First-principles data

With DFT-HSE06, we obtain for an ultrathin sheet of Si2GeP3 an electron affinity of 3.71 eV.

Calculations on Zr substituting for Hf (site 3 of 4) in Hf4S2Se3Te3 (P3m1) (1 in 12) with r2SCAN+D3(BJ) yield a substitution energy of -0.13 eV.

With DFT (LDA), we obtain for a (100)-oriented surface of LiSc2Ga2 (P4/mbm) (13.7-Å-thick slab) a work function of 3.70 eV.

With HSE06@PBE, we obtain for Sn3Ge5S3Se5 (Pm) a calculated smallest direct gap of 1.098 eV.